Computed values

According to LC-ωPBE, a threefold-coordinated Si atom (O_3≡Si•) near the interface of SiO$_2$ on Si(001) (model 2) (2.6 Å into the amorphous SiO2 from interface 1, total charge 0, reaction: Si• + NH3 → Si-NH2 + H) (remark: one path at one site in one model; the bonds that change differ from those named; the released atom ends up bonded, not free; only one step of a longer route, starting from an intermediate; not checked against measurements) has a TS energy referenced to the separated reactants, neutral dangling bond and gas-phase NH$_3$ of 0.60 eV and an E$_{FS}$ − E(DB⁰) − E(NH$_3$, gas) of -0.70 eV.
At the RPBE level, Ge impurity at the Σ5 (310)[001] symmetric tilt grain boundary in face-centered cubic Rh (Γ = 1/0.91 atoms/nm²) (remark: only its sign in r2SCAN was checked against measurements) shows a Δ(2γ_int) per solute atom in the Rice-Wang model, solute in the as-cleaved position (negative = embrittling) of -0.76 eV.